DFT results

[HSE06 (partly with r²SCAN force constants) + T-matrix and Boltzmann transport] 3C-SiC (space group F-43m, #216), W_Si defect, neutral, 2 unpaired electrons, 1e20 defects/cm³, 300 K, relaxation-time approximation (remark: the same calculation in r2SCAN missed its lab check; leaves out scattering by the defect's spin or reorientation; from a small supercell, whose images affect the defect strongly): phonon frequency at 50% cumulative lattice thermal conductivity = 6.4 THz, phonon MFP Λ at κ_cum/κL = 50% = 110 nm